Calculated properties

[HSE06, as a correction to r2SCAN+rVV10] chalcopyrite lithium gallium ditelluride (I-42d), (110) face (remark: about 0.3 eV less on a face of like energy): ionization potential from the HSE06 hybrid functional = 5.89 eV, electron affinity χ calculated with HSE06 = 3.39 eV
[HSE06, as a correction to r2SCAN] MgGa2SiN4 (Pmn21), (210) face: ionization potential from the HSE06 hybrid functional = 6.60 eV, electron affinity χ calculated with HSE06 = 2.16 eV